crystal; case; method; remark; thermochemical threshold energy at 0 K [eV]
gas-phase dissociative ionization e⁻ + SnF4(NCMe) → SnF4⁺ + MeCN + 2 e⁻; NCMe: acetonitrile; r2SCAN-D4//ωB97X-D3(BJ); not checked against measurements; 14.43
gas-phase dissociative ionization e⁻ + SnMe2(NH2)2 → SnMe(NH2)2⁺ + CH3 + 2 e⁻; -; r2SCAN-D4//ωB97X-D3(BJ); not checked against measurements; 8.92
gas-phase electron-impact dissociative ionization e + GaCl₂Br → GaCl₂⁺ + Br + 2e; -; r2SCAN-D4//ωB97X-D3(BJ); not checked against measurements; 11.81
F⁻ production by DEA to gas-phase PF₂Cl with PFCl as the neutral fragment; -; PBE0-D3(BJ)//ωB97X-D3(BJ); not checked against measurements; 1.90
electron-induced gas-phase heterolytic cleavage of AlH(NiPr₂) to AlH⁻ and NiPr₂⁺ with rearrangement of the cation; -; PBE0-D3(BJ)//ωB97X-D3(BJ); not checked against measurements; 7.29
polar dissociation of an isolated MnI₃ molecule to MnI₂⁺ and I⁻ by electron impact; -; ωB97M-V//ωB97X-D3(BJ); "not checked against measurements; spin-contaminated"; 7.29
gas-phase dissociative electron attachment e⁻ + Si(OH)(OEt)2 → Si(OEt)2 + OH⁻; -; PBE0-D3(BJ)//ωB97X-D3(BJ); not checked against measurements; 1.82
polar dissociation of an isolated BOCl₂ molecule to BOCl⁺ and Cl⁻ by electron impact; -; PBE0-D3(BJ)//ωB97X-D3(BJ); not checked against measurements; 10.02